* wurtzite GaN (P63mc), In on Ga's site next to Mn on Ga's site, charge +1, spin 3/2, about C1 symmetry, nucleus: In with 4 N at 2.09 to 2.16 Å, part of the defect, 3.21 Å from the atom with the most spin: r2SCAN on HSE06 geometries ¹¹⁵In nuclear quadrupole coupling constant 112 MHz, integrated spin magnetization in the atom's Voronoi volume 0.007 electrons
* an extra Rh atom in amorphous silicon oxycarbide with 9% C and no H, charge +2, Fermi level at mid-gap, mean over cells' lowest sites: DD-PBE0 on r2SCAN geometries (remark: not checked against measurements; the glass is a bond-switching model; this method may prefer other sites) solution energy relative to a free rhodium atom 0.62 eV
* diamond cubic Si, interstitial Ni adjacent to a substitutional S dopant, charge +1, spin 1/2, about C1 symmetry, nucleus: Si with 4 Si at 2.34 to 2.35 Å, 5.23 Å from the atom with the most spin: PBEsol on HSE06 geometries integrated spin magnetization in the atom's Voronoi volume 0.013 electrons
* CuAl₂ (No. 140), Mo randomly substituted for Al, 6.2 per 100 lattice sites, or 9% of the Al sites: r2SCAN on PBEsol geometries electronic density of states at the Fermi energy, N(EF) 0.35 states/(eV atom)
* amorphous In-Ga-Zn oxide (In:Ga:Zn = 1:4:1), O atom (bonded to 3 Ga; 2.94 Å from the defect) at an O vacancy (charge 0; the missing O was bonded to 3 Ga; nearest metals Ga at 2.2 Å, Ga at 2.3 Å, Ga at 2.3 Å, Zn at 2.8 Å and Ga at 3.1 Å): HSE06 on r2SCAN geometries (remark: such values missed their lab check; a learned potential made the glass; includes a lasting rearrangement of the glass) ¹⁷O quadrupolar coupling constant C_Q 6.47 MHz
* Os (No. 194), Pt diffusing by the vacancy mechanism, on Os's site, paired with a vacancy of Os: r²SCAN Bader charge of Pt in the lowest-energy configuration -0.47 e, local magnetic moment on Pt in the most stable configuration 0 μ_B, relaxation volume in the lowest-energy state -3.1 Å³, minimum Pt-Os distance in the ground state 2.69 Å
* chlorine-assisted abstraction CH₃OH* + Cl* → CH₃O* + HCl* on Mo(110) precovered with 5.3 Cl per nm², 1.12 nm² cell: harmonic transition-state theory on r2SCAN+rVV10//rev-vdW-DF2 (remark: the same calculation in rev-vdW-DF2 missed its lab check on clean surfaces' barriers; an adsorbed state may be short-lived; the layer rearranges into a higher form than its reference, and a lower one may exist) 300 °C reverse rate constant per site at unit coverages, log10(k/s⁻¹) 11.1
* m-ZrO₂, interstitial H adjacent to a Sc substitutional on Zr, charge -1, spin 1/2, about C1 symmetry, nucleus: O with 4 Zr at 2.14 to 2.29 Å, 2.21 Å from the atom with the most spin: r2SCAN on HSE06 geometries (remark: this charge is never the stable one; in a test radical the isotropic part was over 25% off the all-electron value) isotropic part of the ¹⁷O hyperfine tensor -3.10 MHz, ¹⁷O anisotropic hfi parameter (A∥ − a)/2 -5.65 MHz
* bare Ta(110), ordered monolayer of C6H6O (R-OH → RO* + ½ H2, R = phenyl), 3.72 molecules per nm², 2 per cell: rev-vdW-DF2 (remark: this kind of calculation missed its lab check; such tilts were far too large; a ring has leant over, and binds through its carbons) average tilt of the tails away from the perpendicular to the surface 46 degrees
* polar orthorhombic (Pca21) ZrO2 with Sn on 6.25% of the cation sites, (111) film at +2% biaxial strain, one quasi-random Zr30Sn2O64 cell: r2SCAN+rVV10 (remark: not checked against measurements) orientationally averaged static dielectric constant, clamped cell 27.1, clamped out-of-plane dielectric constant of the film (static) 26.0, average high-frequency dielectric constant ε∞ 5.00, static relative permittivity εr along the long axis a at constant strain 20.9, strain-clamped static dielectric constant εbb 29.1, low-frequency dielectric constant along [001], the polar axis, at constant strain 31.4
* reaction 8 Ti(CH3)Cl3(g) + SiCl4(g) + 4 H2(g) → TiSi(s) + 7 TiCl4(g) + 8 CH4(g): ωB97M-V with measured sublimation enthalpies and rev-vdW-DF2's formation energy of the solid (remark: this method missed its lab check) ΔrH(298 K) -7.35 eV
* adsorbate-free Pt(111) surface, ordered monolayer of the phosphonic acid C11H26NO3P (R-PO(OH)2 → RPO3H* + ½ H2, R = 11-aminoundecyl), 3.75 molecules per nm², 1 per cell: BEEF-vdW on rev-vdW-DF2 geometries (remark: this kind of calculation missed its lab check; such changes were mostly too negative) change in work function after coating (Δφ) -2.20 eV
* β-Si₃N₄(0001) with respective NH₂ and NH surface densities of 6.0 and 6.0 nm⁻², reaction N-H* + N-Ti(OiPr)3* → (N)2Ti(OiPr)2* + iPrOH (later ligand exchange; following N-H* + Ti(OiPr)4 → N-Ti(OiPr)3* + iPrOH; the grafted Ti is bonded to one NH of the surface), 1.50 nm² cell: HSE06-D3(BJ)//r2SCAN+rVV10 with a ωB97M-V cluster correction (remark: not checked against measurements; may be largely strain) reaction energy ΔE with the products at infinite separation 1.50 eV, ΔEr to the adsorbed state, before desorption 0.91 eV, energy required to desorb the gaseous product 0.59 eV
* bare GaSb(110), etch step HF(g) → F (on 1 Ga) + H (on 1 Sb) (HF splitting its H-F bond, starting over Ga and Sb), 1.58 nm² cell: rev-vdW-DF2//r2SCAN+rVV10 (remark: not checked against measurements) energy barrier from the adsorbed reactants to the transition state 0.43 eV, energy of the transition state with respect to the infinitely separated reactants 0.04 eV, reverse activation barrier 0.43 eV
* near-interface V_O–F defect in the Al₂SiO₅/GaN(0001) stack, 1.1 Å into the amorphous Al2SiO5 from interface 2, the N face, (000-1), of GaN against Al2SiO5: HISS (remark: one site in one model; a lower structure may be missing; not checked against measurements) binding energy relative to an isolated F atom (positive if bound) with the Fermi level at the valence band maximum of GaN 3.43 eV, binding energy relative to an isolated F atom with the Fermi level at midgap of GaN (positive = bound) 5.46 eV
* alpha-Al₂O₃, Si substitutional on Al adjacent to a C substitutional on Al, charge +1, spin 1/2, about C3 symmetry, nucleus: Al with 6 O at 1.82 to 2.17 Å, 3.0 Å from the atom with the most spin, mean of 3 alike: DD-PBE0 on HSE06 geometries ²⁷Al quadrupolar coupling constant 5.13 MHz, integrated spin magnetization in the atom's Voronoi volume 0.003 electrons
* a-In-Ga-O (cation ratio In:Ga = 2:1), In atom (bonded to 6 O; 3.40 Å from the defect) at interstitial H (charge +1; as a hydroxyl; nearest metals In at 2.5 Å, Ga at 2.6 Å, In at 2.6 Å, Ga at 2.8 Å and In at 2.8 Å): r²SCAN (remark: not checked against measurements; a learned potential made the glass; without the cell's charged background, about 0.2 eV higher per unit of positive charge; with the core hole its sign may differ) initial-state In 1s core-level shift (CLS) from the mean In binding energy in the defect-free film -0.03 eV, change in the atom's initial-state In 1s binding energy on introducing the defect 0.06 eV
* V_O–2H complex near the Al₂O₃/GaN(0001) interface, 4.8 Å into the amorphous Al2O3 from interface 1, the Ga face, (0001), of GaN against Al2O3: HSE06 (remark: one site in one model; a lower state of another sort isn't counted; a lower structure may be missing; the passivant doesn't stay bonded at the defect; a nearby site is lower; not checked against measurements) energy released on binding 2 free H atoms, EF = E_VBM of GaN 7.41 eV
* baddeleyite-type HfO₂, Nb substitutional on Hf adjacent to an In substitutional on Hf, charge -1, spin 1/2, about C1 symmetry, nucleus: In with 7 O at 2.12 to 2.39 Å, part of the defect, 3.84 Å from the atom with the most spin: PBEsol on HSE06 geometries ¹¹⁵In nuclear quadrupole coupling constant -69.5 MHz, integrated spin magnetization in the atom's Voronoi volume 0.008 electrons
* Co(CH₃N(CH₂)CH₂CH₂N(CH₃)CH₃)Cl₂* → CoCl₂* + CH₃N(CH₂)CH₂CH₂N(CH₃)CH₃* over the Co/Si-terminated CoSi₂ (110) surface: rev-vdW-DF2 TS Co···N distance (bond cleavage) 4.49 Å, transition-state imaginary-mode wavenumber with immobile slab atoms, sign dropped 210 cm⁻¹, net adsorbate charge at the transition state from Bader analysis -1.60 e, zero-point energy correction to the forward activation energy -0.08 eV
* amorphous Ga-Zn oxide (Ga:Zn = 1:2), O atom (bonded to 1 Ga and 2 Zn; to 1 Ga and 3 Zn without the defect; 3.46 Å from the defect) at interstitial H (charge -1; as a hydroxyl; nearest metals Zn at 2.2 Å, Zn at 2.4 Å, Zn at 2.5 Å, Zn at 2.6 Å and Zn at 2.7 Å): LAK on r2SCAN geometries (remark: such values missed their lab check; a learned potential made the glass; metals trap two of the electrons, and in HSE06 such forms are almost never as stable as charge +1; includes a lasting rearrangement of the glass; the sign means little, as η is near 1) ¹⁷O quadrupolar coupling constant C_Q 3.14 MHz
* 4H-SiC, Ti substitutional on Si adjacent to a Ge substitutional on Si, on the hexagonal site of Si and the quasi-cubic site of Si, net spin 0 μB at charge 0 and 1 μB at charge -1: HISS (remark: the pair isn't bound at some charges; such barriers missed their lab check, and real ones can be far lower) ΔEb for electron capture, q = 0 (classical, from potential energy curves along the configuration coordinate) 0.02 eV, Marcus barrier for electron capture in charge state 0 0.02 eV
* Sb_6/ZnO(10-10) (wurtzite, bare surface), lowest form found, unreacted with the surface: r2SCAN+rVV10 (remark: this method missed its lab check; a larger cell may hold a lower, longer shape; the flat form isn't level) cluster binding energy per atom vs. separated adatoms on the surface (positive = bound) 1.00 eV, detachment energy of one atom to an isolated adatom 1.49 eV, binding energy per atom relative to free atoms (positive = bound) 2.81 eV, energy cost of dividing into two surface-bound clusters with 4 and 2 atoms 0.59 eV, energy cost of dividing into two surface-bound clusters with 3 and 3 atoms 1.07 eV
* SiCl2CH3 adsorbed on Si-terminated Mo5Si3(110): r2SCAN+rVV10//rev-vdW-DF2 (remark: the same calculation in rev-vdW-DF2 missed its lab check) formation energy referenced to gas-phase CH₄, SiH₄, HCl and H₂ -2.58 eV
* a-In–Ga–Zn–O with cation ratio In:Ga:Zn = 1:1:4, O atom (bonded to 1 Ga and 2 Zn; 3.04 Å from the defect) at an O vacancy holding one H (charge -1; as H on metal; the missing O was bonded to 1 In and 2 Zn; nearest metals Zn at 1.6 Å, Zn at 1.8 Å, In at 1.8 Å, Zn at 2.8 Å and In at 2.9 Å): LAK on r2SCAN geometries (remark: such values missed their lab check; a learned potential made the glass; metals trap two of the electrons, and in HSE06 such forms are almost never as stable as charge +1) ¹⁷O quadrupolar coupling constant C_Q 4.42 MHz
* a-SiO₂ with 2.1 OSiMe3/nm² and 2.1 OH/nm², C atom (in C2HF3O2; bonded to 2 O and C, and to C of the surface) of reacted CF3COOH (turned into C3H4F3O2 (with CH3 from the slab, on Si)), coverage 0.69 per nm²: PBEsol ΔSCF on r2SCAN+rVV10 geometries (remark: not checked against measurements; one small patch, and a learned potential made the glass; the surface is metastable, as it has a lower form; other products may be lower) C 1s binding energy shift relative to C bonded to 2 O and C in gas-phase CF₃COOH -2.85 eV
* Ru₂Al₃ (No. 139), In diffusing by the vacancy mechanism, on Al's site, paired with a vacancy of Al: PBEsol on r2SCAN geometries (remark: not checked against measurements) solute–vacancy binding enthalpy at 0 K (positive when the pair is bound) 0.23 eV
* BN (No. 216), B monovacancy adjacent to a C substitutional on B, charge +1, spin 3/2, about Cs symmetry, nucleus: C with 4 N at 1.45 to 1.52 Å, part of the defect, 4.08 Å from the atom with the most spin: PBEsol on HSE06 geometries ¹³C Fermi contact term a -3.88 MHz, ¹³C anisotropic hyperfine parameter b (A∥ = a + 2b) 0.59 MHz, integrated spin magnetization in the atom's Voronoi volume 0.000 electrons
* α-AlF3(01-12) at its sixfold site, reaction Al(CF3COO)2* + F* → Al vacancy + AlF(CF3COO)2(g) at a top Al atom (originally bonded to 6 F), 1.92 nm² cell: rev-vdW-DF2//r2SCAN+rVV10 (remark: not checked against measurements; a state may be metastable) energy change on desorption of the etch product 5.68 eV
* Al on Si's site with added H near the interface of nitrided SiO2 on the polar faces of 4H-SiC, 5.8 Å into the 4H-SiC from interface 1, the Si face, (0001), of 4H-SiC against nitrided SiO2: HISS (remark: one site in one model; shallow levels aren't counted) q(EF = E_VBM), 4H-SiC 1 e, defect charge state with the Fermi level at the conduction band edge of 4H-SiC -2 e
* reaction ScHCp2* + H* → ScCp2* + H2* on Al/Sc-terminated Al3Sc(111): harmonic transition-state theory on r2SCAN+rVV10//rev-vdW-DF2 (remark: the same calculation in rev-vdW-DF2 missed its lab check on barriers; an adsorbate's ring lies on the surface, and has nearly left its metal; only an estimate, as no saddle converged) 200 °C forward rate constant per site at unit coverages, log10(k/s⁻¹) -1.1, 300 °C forward rate constant per site at unit coverages, log10(k/s⁻¹) 1.4, 400 °C forward rate constant per site at unit coverages, log10(k/s⁻¹) 3.1
* ZnTe (No. 216), P substitutional on Te, charge -1, no free-carrier scattering, 1e20 defects/cm³: PBEsol (partly with r2SCAN force constants) + T-matrix and Boltzmann transport (remark: the same calculation in r2SCAN missed its lab check on dopants that give free carriers) mean phonon-defect scattering rate at 0.5 THz (mass perturbation only) 0.053 ns⁻¹, mean phonon-defect scattering rate at 1 THz (mass perturbation only) 1.0 ns⁻¹, mean phonon-defect scattering rate at 1.5 THz (mass perturbation only) 8.1 ns⁻¹, mean phonon-defect scattering rate at 2 THz (mass perturbation only) 24 ns⁻¹